Computed values

With r2SCAN, we obtain for Sc3Ni4Ge4 in Immm a volume of 14.9 Å^3/atom.
Calculations on the (001) surface of NaSr2NdTi4O12 in P-42m with r2SCAN+rVV10 yield a specific surface energy of 1.45 J m-2.
With HSE06, we obtain for alpha-magnesium orthosilicate a maximum directional lattice thermal conductivity κ_lat at T = 300 K (BTE with HSE06 force constants) of 12.17 W/(m·K).
With r2SCAN, we obtain for the (11-22) facet of sodium sulfite (Na2SO3) in P-3 (remark: perhaps lowered by a distortion) a specific surface energy of 0.46 J m-2.
Calculations on MgHgSeS in P3m1 with HSE06 yield a calculated electronic band gap of 1.51 eV.
Calculations on Ca3SbN in Pm-3m with r2SCAN+rVV10 yield a total magnetic moment per atom of 0.00 μ_B/atom.
Calculations on Lu2WO6 in P2/c with Boltzmann equation in r2SCAN yield a relative coherence contribution to the lattice thermal conductivity at 300 K (BTE, r2SCAN) of 9.65 %, a lowest directional κL at 300 K (r2SCAN) of 4.38 W/(m·K), a mean ratio of phonon line width to phonon frequency at 300 K (DFT-BTE, r2SCAN) of 1.95 % and an orientation-averaged phonon thermal conductivity at 300 K from r²SCAN Boltzmann transport calculations of 5.10 W/(m·K).
Calculations on aluminum niobate (AlNbO4) in Cm with r2SCAN yield a calculated minimum direct band gap of 1.73 eV.
Calculations on Gd3ONSe2 in C2/m with Meep, on r2SCAN with the gap of HSE06 yield an extinction ratio of the wire grid at 365 nm of 3.8 dB and a TM transmittance of the wire-grid polarizer at 365 nm of 90 %.
With perturbation theory (r2SCAN), we obtain for MgBeGe2As4 in I-4 an electronic dielectric constant supplied to AMSET of 11.1.
With G0W0 from PBEsol, we obtain for Zr3NbC4 in R-3m (start: PBEsol) a τe at 2 eV (G₀W₀, PBEsol starting point) of 9.7 fs, an inelastic mean free path λ for electrons at 2 eV from one-shot GW with a PBEsol starting point of 4.7 nm, a hole lifetime at 2 eV (G0W0 on PBEsol) of 13.5 fs, a hole inelastic mean free path at 2 eV (G0W0 on top of PBEsol) of 5.3 nm and an inelastic mean free path λ for electrons at 5 eV from one-shot GW with a PBEsol starting point of 1.12 nm.
Calculations on CaZn2As2 in P-3m1 with G0W0 from HSE06 with spin-orbit coupling yield a signed inversion gap at the G0W0 level (negative when bands are inverted) of 1.58 eV and a G0W0 class margin of 1.58 eV.